{"formula": "BaRhIrSn2", "sg": "I-4m2", "case": "+2.4% biaxial strain in the (100) plane, other dimensions held", "xc": "PBEsol", "mean density of states in a window of roughly ±0.2 eV centred on EF [states/eV per atom]": 0.450, "E_strained − E_unstrained [meV atom⁻¹]": 13.11, "average in-plane normal stress (+ tensile, − compressive) [GPa]": 3.493}
{"formula": "VTi2Si2C5", "sg": "P3m1", "xc": "PBEsol", "mean density of states in a window of roughly ±0.2 eV centred on EF [states/eV per atom]": 0.520, "Voigt–Reuss–Hill shear modulus [GPa]": 63.03, "E_VRH [GPa]": 170.5, "C11 [GPa]": 330.9, "C12 [GPa]": 132.7, "C13 [GPa]": 127.4}
{"formula": "AuTaS3", "sg": "Cmcm", "case": "at 12 GPa", "xc": "PBEsol", "mean density of states in a window of roughly ±0.2 eV centred on EF [states/eV per atom]": 0.064}
{"formula": "MnP-type PdSi", "sg": "Pnma", "xc": "HSE12s", "mean density of states in a window of roughly ±0.2 eV centred on EF [states/eV per atom]": 0.196}
{"formula": "LaAgIn5", "sg": "P4/mmm", "case": "-1.5% biaxial strain in the (001) plane", "xc": "PBEsol", "remark": "doubtful", "mean density of states in a window of roughly ±0.2 eV centred on EF [states/eV per atom]": 0.432}
{"formula": "Mg4LaIn3", "sg": "P4/mmm", "xc": "vdW-DF-C09", "mean density of states in a window of roughly ±0.2 eV centred on EF [states/eV per atom]": 0.381}
{"formula": "Ti5Co4Al", "sg": "P4/mmm", "xc": "r2SCAN", "remark": "doubtful", "mean density of states in a window of roughly ±0.2 eV centred on EF [states/eV per atom]": 0.703, "spin polarization near EF [%]": 33.96}
{"formula": "Nb2MoSiGe5", "sg": "C2", "xc": "r2SCAN", "mean density of states in a window of roughly ±0.2 eV centred on EF [states/eV per atom]": 0.332, "Voigt–Reuss–Hill shear modulus [GPa]": 125.9, "E_VRH [GPa]": 301.3, "ν (Hill average)": 0.197, "aggregate compressional wave velocity VP [km/s]": 6.456, "vt (polycrystal) [km/s]": 3.966}
{"formula": "YSc2InN", "sg": "P4/mmm", "case": "+3% biaxial strain in the (100) plane, other dimensions held", "xc": "LDA", "mean density of states in a window of roughly ±0.2 eV centred on EF [states/eV per atom]": 0.529}
{"formula": "zinc silicon diarsenide", "sg": "I-42d", "case": "on the lattice of SnSiAs2", "xc": "r2SCAN", "mean density of states in a window of roughly ±0.2 eV centred on EF [states/eV per atom]": 0.158}
{"formula": "2H-NbTe2", "sg": "P63/mmc", "xc": "LDA", "mean density of states in a window of roughly ±0.2 eV centred on EF [states/eV per atom]": 1.007}
{"formula": "ScCoF6", "sg": "R-3", "case": "on the lattice of TlCoF6", "xc": "BEEF-vdW", "remark": "doubtful: the average over energy may be far from the value at the Fermi level itself, and can even change the other way", "mean density of states in a window of roughly ±0.2 eV centred on EF [states/eV per atom]": 0.665}